First-principles data

| Formula | Case | Functional | Remark | Result |
|---|---|---|---|---|
| amorphous InGaZnO$_{4}$ quenched at 3 K/ps | random O atom, no defects | r2SCAN with a full core hole | such values missed their lab check; a learned potential made the glass | average K-edge X-ray absorption threshold of the 3 oxygen sites bound to 2 In, 1 Ga and 1 Zn, taken where the cross section reaches 0.25 Mb with 1 eV broadening and calibration against the measured peak of ZnO 532.01 eV; site-averaged oxygen K-edge X-ray absorption onset for the 3 atoms bound to 3 indium and 1 gallium (taken at 0.25 Mb after 1 eV broadening and calibration to the experimental peak of ZnO) 532.11 eV; average K-edge X-ray absorption threshold of the 3 oxygen sites bound to 1 In, 1 Ga and 1 Zn, taken where the cross section reaches 0.25 Mb with 1 eV broadening and calibration against the measured peak of ZnO 531.90 eV; spectral center of mass of the oxygen K-edge XAS within 528–548 eV, after 1 eV broadening and alignment to the measured ZnO peak, mean over 32 sites 538.51 eV; min E$_{centroid}$ across 32 sites for O K-edge XAS (528–548 eV, 1 eV broadening, calibrated on the measured ZnO peak) 537.67 eV; O K-edge absorption centroid (528–548 eV, 1 eV broadening, calibrated to the measured ZnO peak, maximum over 32 sites) 539.15 eV |
| amorphous phase of In-Ga-Zn-O with 1:1:4 cation stoichiometry | O atom (neighbours Zn at 1.91 Å (which has 3 O), Zn at 1.96 Å (4 O), Zn at 1.98 Å (4 O), Zn at 2.02 Å (4 O); 2.9 Å from the defect) at an O vacancy (charge +2; the missing O was bonded to 1 In, 1 Ga and 1 Zn; nearest metals In at 2.2 Å, Zn at 2.3 Å, Ga at 2.8 Å, Zn at 3.1 Å and Zn at 3.4 Å), 1 eV broadening applied, energy calibrant: measured ZnO peak | r2SCAN with a full core hole | such values missed their lab check; a learned potential made the glass | rising-edge energy at 0.25 Mb in the O K-edge absorption spectrum 532.22 eV; intensity-weighted mean energy of the O K-edge absorption (528–548 eV) 538.45 eV; X-ray absorption peak energy E$_{p}$ (O K edge, 1st of 3 peaks) 535.9 eV; E$_{peak}$ (O K-edge XAS, 2nd of 3 peaks) 540.0 eV; energy of the 3rd of 3 peaks in the O K-edge XAS spectrum 544.7 eV |
| amorphous phase of In-Ga-Zn-O with 3:1:1 cation stoichiometry | O atom (neighbours Ga at 1.99 Å (which has 5 O), In at 2.11 Å (6 O), In at 2.15 Å (6 O), In at 2.24 Å (6 O)), pristine, quenched model 4, 1 eV broadening, energies calibrated against the measured ZnO peak | r2SCAN with a full core hole | such values missed their lab check; a learned potential made the glass | rising-edge energy at 0.25 Mb in the O K-edge absorption spectrum 532.41 eV; intensity-weighted mean energy of the O K-edge absorption (528–548 eV) 538.43 eV; X-ray absorption peak energy E$_{p}$ (O K edge, 1st of 2 peaks) 534.4 eV; E$_{peak}$ (O K-edge XAS, 2nd of 2 peaks) 538.8 eV |
| amorphous phase of In-Ga-Zn-O with 1:3:6 cation stoichiometry | O atom (neighbours Zn at 1.89 Å (which has 4 O), Zn at 1.96 Å (4 O), In at 2.05 Å (6 O)), pristine, quenched model 4, 1 eV broadening, energies calibrated against the measured ZnO peak | r2SCAN with half a core hole | such values missed their lab check; a learned potential made the glass | rising-edge energy at 0.25 Mb in the O K-edge absorption spectrum 531.31 eV; intensity-weighted mean energy of the O K-edge absorption (528–548 eV) 538.37 eV; X-ray absorption peak energy E$_{p}$ (O K edge, 1st of 2 peaks) 533.0 eV; E$_{peak}$ (O K-edge XAS, 2nd of 2 peaks) 537.6 eV |
| amorphous In-Ga-Zn oxide (In:Ga:Zn = 1:3:2) | O atom (neighbours Ga at 1.86 Å (which has 4 O), Zn at 2.09 Å (4 O), In at 2.13 Å (5 O), In at 2.39 Å (6 O)), defect-free, quenched sample 2, 1 eV broadening, energy scale calibrated to ZnO's measured peak | r2SCAN with a full core hole | such values missed their lab check; a learned potential made the glass | rising-edge energy at 0.25 Mb in the O K-edge absorption spectrum 532.25 eV; intensity-weighted mean energy of the O K-edge absorption (528–548 eV) 538.43 eV; X-ray absorption peak energy E$_{p}$ (O K edge, 1st of 2 peaks) 534.2 eV; E$_{peak}$ (O K-edge XAS, 2nd of 2 peaks) 536.2 eV |
| amorphous In-Ga-Zn oxide (In:Ga:Zn = 4:1:1) | O atom (neighbours In at 2.06 Å (which has 6 O), In at 2.08 Å (6 O), In at 2.11 Å (6 O)), defect-free, quenched sample 3, 1 eV broadening, energy scale calibrated to ZnO's measured peak | LAK with a full core hole on r2SCAN geometries | such values missed their lab check; a learned potential made the glass | rising-edge energy at 0.25 Mb in the O K-edge absorption spectrum 531.25 eV; intensity-weighted mean energy of the O K-edge absorption (528–548 eV) 538.27 eV; X-ray absorption peak energy E$_{p}$ (O K edge, 1st of 2 peaks) 532.9 eV; E$_{peak}$ (O K-edge XAS, 2nd of 2 peaks) 539.0 eV |
| amorphous ternary oxide containing indium and zinc in a mole ratio of 1 to 1 | O atom (of a hydroxyl; neighbours In at 2.09 Å (which has 5 O), Zn at 2.21 Å (5 O), In at 2.24 Å (6 O); H at 1.005 Å; 1.0 Å from the defect) at interstitial H (charge +1; as a hydroxyl; nearest metals In at 2.5 Å, In at 2.7 Å, In at 2.7 Å, Zn at 2.8 Å and Zn at 2.9 Å), 1 eV broadening applied, energy calibrant: measured ZnO peak | LAK with a full core hole on r2SCAN geometries | such values missed their lab check; a learned potential made the glass; includes a lasting rearrangement of the glass | rising-edge energy at 0.25 Mb in the O K-edge absorption spectrum 533.19 eV; intensity-weighted mean energy of the O K-edge absorption (528–548 eV) 539.29 eV; photon energy at the only peak of the oxygen K-edge X-ray absorption spectrum 538.6 eV |